Simulation summary

* TiNiO<sub>3</sub> [R3c], ion: Cu, by: interstitial, directions: 1: a learned potential (on structures that it relaxed and DFT didn't) E<sub>m</sub> (Cu_i, lowest-barrier path, MLIP) 1.487 eV